First-principles data

Ag2Cu3 (space group P42/m), neutral antisite Ag on the Cu sublattice (Ag_Cu) (next to 6 Ag and 6 Cu), 30-atom cell / HSE06 hybrid DFT / density of states within about 0.4 eV of the Fermi energy: 0.226 states/eV per atom
ZrTaSn2Se8 (space group P2/m), neutral Zr interstitial, 36-atom cell / rev-vdW-DF2 / density of states within about 0.4 eV of the Fermi energy: 0.324 states/eV per atom
AlBaSnZn2 (space group I4mm), In replacing Al (In_Al), 1 in 5 / vdW-DF3-opt1 / density of states within about 0.4 eV of the Fermi energy: 0.347 states/eV per atom
α-Ti (space group P63/mmc), Al substituting for Ti, 1 in 36 / r2SCAN meta-GGA / density of states within about 0.4 eV of the Fermi energy: 1.104 states/eV per atom
AlCrCu (space group P4/nmm), neutral Cu vacancy (V_Cu), 24-atom cell / r2SCAN meta-GGA / density of states within about 0.4 eV of the Fermi energy: 0.438 states/eV per atom
Fe5Pd7 (space group C2/m) / DFT (PBEsol) / density of states within about 0.4 eV of the Fermi energy: 0.863 states/eV per atom / degree of spin polarisation around E_F: -51.38 % / shear modulus (VRH average): 62.57 GPa / Young's modulus (Voigt–Reuss–Hill average): 169.5 GPa / largest atomic spin magnetic moment: 3.170 Bohr magnetons / ν_H: 0.354
As3Sc4Se (space group Cmmm), S replacing Se (S_Se), 1 in 4 / HSE06 hybrid DFT / density of states within about 0.4 eV of the Fermi energy: 0.209 states/eV per atom
InO2Ti4Zn (space group P-6m2) / r2SCAN meta-GGA / density of states within about 0.4 eV of the Fermi energy: 0.662 states/eV per atom
AlSr (space group Cmcm), neutral Sr vacancy (V_Sr), 32-atom cell / HSE06 hybrid DFT / density of states within about 0.4 eV of the Fermi energy: 0.583 states/eV per atom
Cu3S4Ti (space group P-43m), neutral Ti vacancy (V_Ti), 32-atom cell / r2SCAN meta-GGA / density of states within about 0.4 eV of the Fermi energy: 0.631 states/eV per atom
Co2Fe4GeSi (space group P-4m2) / DFT (PBEsol) / density of states within about 0.4 eV of the Fermi energy: 0.614 states/eV per atom / degree of spin polarisation around E_F: 4.59 % / largest atomic spin magnetic moment: 2.677 Bohr magnetons / mixing energy relative to Fe2CoGe and Fe2CoSi in the F-43m structure: 2.237 meV atom⁻¹
RbCuTe3 (space group C2/c) / rev-vdW-DF2 / density of states within about 0.4 eV of the Fermi energy: 0.390 states/eV per atom
Ni5Pt3 (space group C2/m), Pb replacing Pt (Pb_Pt) (site 2 of 2), 1 in 9 / WC / density of states within about 0.4 eV of the Fermi energy: 1.427 states/eV per atom / degree of spin polarisation around E_F: -53.98 % / total spin magnetic moment of the cell: 11.22 Bohr magnetons / largest atomic spin magnetic moment: 0.723 Bohr magnetons
Zr6N2O (space group Pnnm), neutral B interstitial, 36-atom cell / r2SCAN+D3(BJ)-ATM / density of states within about 0.4 eV of the Fermi energy: 0.573 states/eV per atom
Ir3Ru3W2 (space group P-6m2), Hf replacing W (Hf_W) (site 1 of 2), 1 in 6 / HSE06 hybrid DFT / density of states within about 0.4 eV of the Fermi energy: 0.396 states/eV per atom
NiRuSc2 (space group Fm-3m), neutral antisite Ni on the Ru sublattice (Ni_Ru), 32-atom cell / rev-vdW-DF2 / density of states within about 0.4 eV of the Fermi energy: 0.520 states/eV per atom
AgGa2InLa (space group F222) / optPBE-vdW / density of states within about 0.4 eV of the Fermi energy: 0.326 states/eV per atom
Ni2PdSi2 (space group P4/mbm), neutral Si vacancy (V_Si), 30-atom cell / r2SCAN meta-GGA / density of states within about 0.4 eV of the Fermi energy: 0.293 states/eV per atom
AgIn2NiPd (space group P3m1), Zn replacing Pd (Zn_Pd) (next to 6 Ag, 2 In and 3 Ni), 1 in 6 / DFT (PBEsol) / density of states within about 0.4 eV of the Fermi energy: 0.478 states/eV per atom
Al3CuSi2Y3 (space group P31m), Cd replacing Al (Cd_Al), 1 in 9 / DFT (PBEsol) / density of states within about 0.4 eV of the Fermi energy: 0.425 states/eV per atom
Ge2Nb2Ti (space group P4/mbm) / r2SCAN meta-GGA / density of states within about 0.4 eV of the Fermi energy: 0.375 states/eV per atom
Bi3As2Se2 (space group P-1) / r2SCAN meta-GGA / density of states within about 0.4 eV of the Fermi energy: 0.284 states/eV per atom
AgNi5Te8 (space group I-4m2), neutral Te vacancy (next to 1 Ag and 3 Ni), 28-atom cell / HSEsol / density of states within about 0.4 eV of the Fermi energy: 0.420 states/eV per atom
In3Al2As5 (space group C2/m) / BEEF-vdW / density of states within about 0.4 eV of the Fermi energy: 0.468 states/eV per atom
As2BiSb (space group R3m), Ge replacing Sb (Ge_Sb), 1 in 7 / HISS / density of states within about 0.4 eV of the Fermi energy: 0.114 states/eV per atom
RhRu2 (space group P-3m1), neutral C interstitial (C_i), 54-atom cell / r2SCAN meta-GGA / density of states within about 0.4 eV of the Fermi energy: 0.992 states/eV per atom
O9Sr3Ta2Ti (space group P-3m1) / DFT (PBEsol) / density of states within about 0.4 eV of the Fermi energy: 0.221 states/eV per atom
tetragonal AsCu3S4, Bi replacing S (Bi_S), 1 in 16 / DFT-LDA / density of states within about 0.4 eV of the Fermi energy: 0.329 states/eV per atom
Ti3FeAl3Si2 (space group P-62m), V substituting for Ti, 16.7% V / HSE06 hybrid DFT (remark: doubtful: the average over energy may be far from the value at the Fermi level itself, and can even change the other way) / density of states within about 0.4 eV of the Fermi energy: 0.445 states/eV per atom
D022 InPd3, Sc replacing Pd (Sc_Pd) (site 2 of 2), 1 in 24 / r2SCAN meta-GGA / density of states within about 0.4 eV of the Fermi energy: 0.392 states/eV per atom
HfSiTi (space group P31m), vanadium replacing Ti, 1 in 9 / r2SCAN+SOC / density of states within about 0.4 eV of the Fermi energy: 0.536 states/eV per atom
MgPd2Sb (space group Fm-3m) / r2SCAN meta-GGA / density of states within about 0.4 eV of the Fermi energy: 0.303 states/eV per atom